*RhCl(PF3)2 + *AlH2 → *Rh(PF3)2 + *AlH2Cl on the mixed Al/Rh-terminated RhAl(110) surface by rev-vdW-DF2 (remark: this method missed its lab check; the barrier may be far too high, as the path may not begin at the reactant's lowest pose; no saddle was found on the path) -> ΔE_max of the proposed path vs. separately adsorbed reactants 0.67 eV
elementary step SiFCH3* + * → CH3* + SiF* on Ir(111) by harmonic transition-state theory on rev-vdW-DF2 (remark: this method missed its lab check on barriers) -> log10 of the forward rate constant in s⁻¹ at 200 °C 7.9, log10 of the forward rate constant in s⁻¹ at 300 °C 8.6, log10 of the forward rate constant in s⁻¹ at 400 °C 9.1, 300 °C reverse rate constant per site at unit coverages, log10(k/s⁻¹) 7.0
(101)-oriented α-cristobalite SiO2 with 4.9 single surface silanol groups per square nanometer, etch step (*O)2Si(OH)2 + H2O(g) → (*O)Si(OH)3 + *OH (H2O breaking the Si-O back bond; once the site has reacted with 1 H2O), 1.63 nm² cell by r²SCAN+rVV10 -> product Si-O bond length (new bond) 1.62 Å, product O-H bond length (new bond) 0.96 Å
the gas-phase dissociative electron attachment e⁻ + BMe2(OEt) → BMe2 + OEt⁻ by ωB97M-V//ωB97X-D3(BJ) (remark: not checked against measurements) -> thermochemical threshold E_th(0 K) 4.29 eV
C6H8NO6(1−) (solvent: water), singlet, protonated at amine N and carboxyl O; ligand, in any protonation state: nitrilotriacetate by B3LYP-D4/C-PCM with 12 explicit outer waters -> average number of hydrogen bonds donated to outer-sphere water molecules 1, mean H-bond count with outer waters (solute as acceptor) 8
elementary step MoO(OH)Br2* + * → MoOBr2* + OH* on Mo(321) by harmonic transition-state theory on rev-vdW-DF2 (remark: this method missed its lab check on barriers; a pose with a barely broken bond is lower; further bonds break past the saddle) -> 300 °C reverse rate constant per site at unit coverages, log10(k/s⁻¹) 6.3
CHC-covered N/Ti-terminated TiN(100), 1.07 nm² cell by rev-vdW-DF2 (remark: the surface itself rearranges) -> Φ(θ = 5.6 nm⁻²) 4.51 eV, layer-averaged Bader charge of the adsorbates at a surface density of 5.6 nm⁻² -0.57 e, Φ(θ = 7.5 nm⁻²) 4.22 eV, layer-averaged Bader charge of the adsorbates at a surface density of 7.5 nm⁻² -0.55 e, Φ(θ = 9.3 nm⁻²) 3.92 eV, layer-averaged Bader charge of the adsorbates at a surface density of 9.3 nm⁻² -0.53 e
tetragonal (P42/nmc) ZrO2 with Ge on 12.5% of the cation sites, with the dopants filling adjacent cation planes in turn, normal to the polar phase's c axis, stress-free, Zr28Ge4O64 cell by r²SCAN+rVV10 -> mean Bader net atomic charge on germanium 2.50 e, mean Bader net atomic charge on zirconium 2.70 e, mean Bader net atomic charge on oxygen -1.34 e
gas-phase protolysis Rh(C2H4)2Cp + HI → Rh(C2H4)2I + CpH by transition-state theory with Eckart tunneling on ωB97M-V//ωB97X-D3(BJ) (remark: this method missed its lab check on rates) -> log10 of the reaction efficiency k/k_coll at 100 °C in the high-pressure limit -14.8, log10 of the reaction efficiency k/k_coll at 200 °C in the high-pressure limit -12.6, log10 of the reaction efficiency k/k_coll at 300 °C in the high-pressure limit -11.2, log10 of the reaction efficiency k/k_coll at 400 °C in the high-pressure limit -10.2
adsorbate-free Al(111), N atom (bonded to 2 C and Si, and to Al of the surface) of intact adsorbed SiMe3(NMe2), coverage 0.91 per nm² by r²SCAN ΔSCF on r²SCAN+rVV10 geometries (remark: its lab check passed, but had no case like this; the hole is probably overscreened in this small cell) -> N 1s core-electron binding energy (CEBE) from E_F on a scale anchored to one measured line 400.14 eV
silyl-transfer reaction TaBr5 + SiHCl3 → Ta(SiCl3)Br4 + HBr in the gas phase by PBE0-D3(BJ)//ωB97X-D3(BJ) (remark: not checked against measurements) -> ΔH of reaction at 298 K 106.2 kJ/mol
surface reaction OBO_ads → BO_ads + O_ads on single-crystal Rh(111) by rev-vdW-DF2 -> O–B distance in the transition state, breaking bond 1.92 Å, ν_imag of the transition state (magnitude, slab frozen) 410 cm⁻¹, transition-state net Bader charge of the adsorbate -0.74 e, ZPE correction to the forward barrier -0.05 eV
a single Ni adatom on Ag(111) by r²SCAN+rVV10 (remark: this method missed its lab check on barriers) -> minimum activation energy for surface diffusion by hopping 0.074 eV
gaseous cyclo[C(CH3)(SiCl3)CHCHCHCH], 10 Pa in 100 Pa of N2 by unimolecular rate theory on CCSD(T)//PBE0-D3(BJ) (remark: the same calculation in ωB97M-V missed its lab check on main-group rates; faster routes may be missing) -> decadic logarithm of the maximum total rate coefficient for single-step unimolecular decomposition in s⁻¹ at 100 °C -22.0, decadic logarithm of the maximum total rate coefficient for single-step unimolecular decomposition in s⁻¹ at 200 °C -13.0, decadic logarithm of the maximum total rate coefficient for single-step unimolecular decomposition in s⁻¹ at 300 °C -7.2, decadic logarithm of the maximum total rate coefficient for single-step unimolecular decomposition in s⁻¹ at 400 °C -3.1, temperature for an upper-limit total one-step unimolecular decomposition rate of 0.01 s⁻¹ 435 °C
initially bare monoclinic ZrO2(-111), after adsorbing 5.3 HF per nm², 1.33 nm² cell by r²SCAN+rVV10 (remark: a rebuilt layer, which a real surface needn't reach) -> highest occupied energy level of the slab with respect to vacuum -6.89 eV, CBM of the slab vs. vacuum -2.81 eV
reaction TaI5(g) + 7/3 [AlCl3]2(g) + 7 H2(g) → Al3Ta(s) + 5/3 AlI3(g) + 14 HCl(g) by optB88-vdW//rev-vdW-DF2 (remark: this method missed its lab check, putting depositions too far uphill) -> ΔE_elec of reaction 15.85 eV, ΔG at 200 °C with each gas at 1 bar 11.91 eV, ΔG at 300 °C with each gas at 1 bar 11.11 eV, ΔG at 400 °C with each gas at 1 bar 10.32 eV
clean ruthenium (0001) surface, reaction C2F3O2* → CF3* + CO2 at a full inhibitor layer of CF3COOH (bound by CF3COOH → C2O2F3* + ½ H2; 6.3 per nm²), 1.57 nm² cell by r²SCAN+rVV10 (remark: this method missed its lab check on layers' densities and losses; other bonds change too) -> reaction barrier 2.06 eV, energy of reaction to the separated products 0.23 eV
TaC [Fm-3m], nitrogen in an interstitial position, under 1 bar each of NH3 and H2, if no compound forms by PBEsol on rescaled r²SCAN geometries (remark: not checked against measurements) -> log10 of the nitrogen solubility (atoms per host atom) at 100 °C -63.7, log10 of the nitrogen solubility (atoms per host atom) at 400 °C -34.6, log10 of the nitrogen solubility (atoms per host atom) at 800 °C -21.0
(2×1)-reconstructed Si(100) carrying one Cl on every dimer atom, etch step (*Si)2SiCl2 → the surface without it + SiCl2(g) (SiCl2 leaving; once the site has reacted with 1 HCl), 1.18 nm² cell by r²SCAN+rVV10 (remark: this method missed its lab check on barriers; includes the strain of a crowded layer) -> energy barrier 2.36 eV, energy barrier of the back reaction from the adsorbed products 0.08 eV, max_(i<j) (E_j − E_i) along the reaction path, including desorption 2.86 eV
glassy phosphosilicate network of composition Si32P4O74 with 0.125 P atoms per Si, one N2 molecule by r²SCAN+rVV10 (remark: not checked against measurements; the glass is a bond-switching model) -> median permeation activation energy E_P (5 cells, maximum along the most favorable pathway through the glass, measured from the free gas) 0.80 eV, permeation barrier height ΔE‡ + ΔZPE (highest point of the easiest path through the glass minus the free gas, median of 5 cells) 0.85 eV, energy barrier for diffusion along the easiest path through the glass (highest point minus lowest-energy site, median of 5 supercells) 1.09 eV, diffusion barrier including zero-point energy, from the lowest-energy site to the top of the easiest path through the glass (median over 5 cells) 1.12 eV
bare rutile TiO2(110), etch step Cl2(g) → Cl (on 1 O) + Cl (on 1 Ti) (Cl2 breaking its Cl-Cl bond), 1.15 nm² cell by r²SCAN+rVV10 (remark: sensitive to the slab's thickness) -> net Bader charge on the reacting Ti atom at the saddle point 2.32 e, net Bader charge on the reacting O atom at the saddle point -0.97 e
gas-phase protolysis CuCl + (CH3)3CNH2 → Cu((CH3)3CNH) + HCl by ωB97X-D3(BJ) -> S(products) − S(reactants) at 298 K and 1 bar -3.3 J/(mol K), change in zero-point energy on reaction -15.0 kJ/mol
amorphous HfO2 with 6.7 OH per nm², H2O adsorbed on a full inhibitor layer of bis(dimethylamino)dimethylsilane (bound by SiMe2(NMe2)2 + H* → SiC4H12N* + C2H7N; 1.7 per nm²), 1.19 nm² cell by transition-state theory on r²SCAN+rVV10 (remark: this method missed its lab check on layers' densities and losses; one patch of a glass that a learned potential made) -> Arrhenius parameter E_a of molecular desorption at 250 °C 0.52 eV, base-10 logarithm of the Arrhenius A factor for non-dissociative desorption in s⁻¹ at 250 °C 15.7, log10[k_des,mol (s⁻¹)] at 150 °C 9.4, log10[k_des,mol (s⁻¹)] at 250 °C 10.6, log10[k_des,mol (s⁻¹)] at 350 °C 11.4, log10[k_des,mol (s⁻¹)] at 450 °C 12.0
an isolated pair of neutral Ar and Cd atoms, lowest electronic state found, positive if the Cd end is positive by scalar-relativistic r²SCAN -> dipole moment with the atoms 3.5 Å apart -0.36 D